* free pair of neutral rhodium and xenon atoms, sign convention: + for a positive Xe end, state: lowest found: scalar-relativistic r2SCAN dipole moment at a separation of 2.4 Å -0.03 D, dipole moment at a separation of 2.6 Å 0.31 D